Calculated properties

Within DFT (r2SCAN), an O atom (bonded to 1 In and 2 Ga; 3.60 Å from the defect) at an O vacancy (charge 0; the missing O was bonded to 1 In, 1 Ga and 1 Zn; nearest metals In at 1.6 Å, Ga at 1.7 Å, Zn at 1.8 Å, In at 3.7 Å and Zn at 4.0 Å) in amorphous InGaZnO4 of low density (4.75 g/cm³) (remark: not checked against measurements; a learned potential made the glass; with the core hole its sign may differ) is found to have an O 1s binding energy shift without final-state effects, relative to the O average in the defect-free film of -0.04 eV and an initial-state O 1s core-level binding energy shift relative to the same atom in the defect-free structure of -0.12 eV.